Calculated properties

| Crystal | Symmetry | Method | Result |
|---|---|---|---|
| La2Mg4RuPd | Amm2, no. 38 | r2SCAN meta-GGA | average La Bader charge 1.09 e; average Mg Bader charge 1.00 e; average Ru Bader charge -3.31 e; average Pd Bader charge -2.87 e |
| Zr7O8N4 | P1 | r2SCAN meta-GGA | average Zr Bader charge 2.56 e; average O Bader charge -1.38 e; average N Bader charge -1.72 e |
| La6SnGe2 | Immm, no. 71 | r2SCAN meta-GGA | average La Bader charge 0.86 e; average Sn Bader charge -2.02 e; average Ge Bader charge -1.57 e |
| α-CaAlF5 | - | r2SCAN meta-GGA | average Ca Bader charge 1.71 e; average Al Bader charge 2.64 e; average F Bader charge -0.87 e |
| TlYVCl6 | P-31c | r²SCAN+U+rVV10 | average Tl Bader charge 0.80 e; average Y Bader charge 2.18 e; average V Bader charge 1.45 e; average Cl Bader charge -0.74 e |
| Y5Sn4 | P63/mcm, no. 193 | r2SCAN meta-GGA | average Y Bader charge 1.48 e; average Sn Bader charge -1.85 e |
| Sc2CoNi3Si4 | P-4m2, no. 115 | r2SCAN meta-GGA | average Sc Bader charge 1.64 e; average Co Bader charge -0.58 e; average Ni Bader charge -1.06 e; average Si Bader charge 0.12 e |
| scheelite-type ScVO4 | I41/a | r2SCAN meta-GGA | average Sc Bader charge 2.18 e; average V Bader charge 2.32 e; average O Bader charge -1.12 e |
| Mg2RhIn3 | Pmma | r2SCAN meta-GGA | average Mg Bader charge 1.51 e; average Rh Bader charge -1.72 e; average In Bader charge -0.43 e |
| Sc5NiGa4 | P4/mmm, no. 123 | r2SCAN meta-GGA | average Sc Bader charge 1.41 e; average Ni Bader charge -1.59 e; average Ga Bader charge -1.36 e |
| LaPdP | P-6m2, no. 187 | r2SCAN meta-GGA | average La Bader charge 1.66 e; average Pd Bader charge -0.62 e; average P Bader charge -1.04 e |
| LaYMg2 | P4/mmm, no. 123 | r2SCAN meta-GGA | average La Bader charge 0.65 e; average Y Bader charge 0.93 e; average Mg Bader charge -0.79 e |
| Mo4GaSiC2 | P-6m2, no. 187 | r2SCAN meta-GGA | average Mo Bader charge 0.90 e; average Ga Bader charge -0.26 e; average Si Bader charge -0.38 e; average C Bader charge -1.47 e |
| AuZnSb2 | Cm | r2SCAN meta-GGA | average Au Bader charge -0.63 e; average Zn Bader charge 0.42 e; average Sb Bader charge 0.11 e |
| BaCaTi2O6 | Amm2 | r2SCAN meta-GGA | average Ba Bader charge 1.57 e; average Ca Bader charge 1.63 e; average Ti Bader charge 2.28 e; average O Bader charge -1.29 e |
| Ac4CuO7 | C2/m, no. 12 | r²SCAN+U | average Cu Bader charge 0.95 e; average Ac Bader charge 2.22 e; average O Bader charge -1.41 e |
| CaCu3Zn2 | Cmcm, no. 63 | r2SCAN meta-GGA | average Ca Bader charge 1.42 e; average Cu Bader charge -0.41 e; average Zn Bader charge -0.10 e |
| Y3NiPd2 | P21/m, no. 11 | r2SCAN meta-GGA | average Y Bader charge 1.60 e; average Ni Bader charge -1.41 e; average Pd Bader charge -1.69 e |
| CsUPuO6 | Imma, no. 74 | r²SCAN+U | average Cs Bader charge 0.93 e; average U Bader charge 3.05 e; average Pu Bader charge 2.67 e; average O Bader charge -1.11 e |
| ZnSb | Imm2, no. 44 | r²SCAN+rVV10 | average Zn Bader charge 0.32 e; average Sb Bader charge -0.32 e |
| TiTaPd2 | P4/mmm, no. 123 | r2SCAN meta-GGA | average Ti Bader charge 1.25 e; average Ta Bader charge 0.93 e; average Pd Bader charge -1.09 e |
| Mg10Ag3Au3 | P-62m, no. 189 | r2SCAN meta-GGA | average Mg Bader charge 1.50 e; average Ag Bader charge -2.25 e; average Au Bader charge -2.75 e |
| KLaNb6Cl18 | R3 | r²SCAN+rVV10 | average K Bader charge 0.90 e; average La Bader charge 2.13 e; average Nb Bader charge 1.39 e; average Cl Bader charge -0.63 e |
| Sc6PtGa5 | Cmmm, no. 65 | r2SCAN meta-GGA | average Sc Bader charge 1.46 e; average Pt Bader charge -2.18 e; average Ga Bader charge -1.31 e |
| CaLa2Mg2 | Cmcm, no. 63 | r2SCAN meta-GGA | average Ca Bader charge 1.20 e; average La Bader charge 0.20 e; average Mg Bader charge -0.80 e |
| C4H5BK2O7 | P212121, no. 19 | r²SCAN+rVV10 | average K Bader charge 0.89 e; average H Bader charge 0.42 e; average B Bader charge 2.42 e; average C Bader charge 0.83 e; average O Bader charge -1.37 e |
| Ba5P3H | P63/mcm, no. 193 | r²SCAN+rVV10 | average Ba Bader charge 1.28 e; average P Bader charge -1.87 e; average H Bader charge -0.75 e |
| CeCdI6 | P-31m, no. 162 | r²SCAN+rVV10 | average Ce Bader charge 1.84 e; average Cd Bader charge 0.85 e; average I Bader charge -0.45 e |
| Hf4Ru5Ga | P4/mmm, no. 123 | r2SCAN meta-GGA | average Hf Bader charge 1.59 e; average Ru Bader charge -1.34 e; average Ga Bader charge 0.35 e |
| K2TlPuF6 | P21/c | r²SCAN+U | average K Bader charge 0.89 e; average Tl Bader charge 0.87 e; average Pu Bader charge 2.28 e; average F Bader charge -0.82 e |
| RhAu2Zn | P4/mmm, no. 123 | r2SCAN meta-GGA | average Rh Bader charge -0.08 e; average Au Bader charge -0.29 e; average Zn Bader charge 0.66 e |
| Y5Cu3 | P4/mmm, no. 123 | r2SCAN meta-GGA | average Y Bader charge 1.12 e; average Cu Bader charge -1.86 e |